DFT results

Fm-3m PbS(100) on Imma SiB3(010); r²SCAN+rVV10 with HSE06 band edges (remark: this method missed its lab check); conduction band offset E_c(film) − E_c(substrate) -1.09 eV
I-43d Bi4Ge3O12(100) on Fm-3m LiCl(100); r²SCAN+rVV10 with HSE06 band edges (remark: this method missed its lab check); conduction band offset E_c(film) − E_c(substrate) -3.36 eV
cubic ZrO2(110) on Bi12SiO20(110); r²SCAN+rVV10 with HSE06 band edges (remark: this method missed its lab check); conduction band offset E_c(film) − E_c(substrate) 0.96 eV
PbS(100) on cubic CdS(100); r²SCAN+rVV10 with HSE06 band edges (remark: this method missed its lab check); conduction band offset E_c(film) − E_c(substrate) -0.31 eV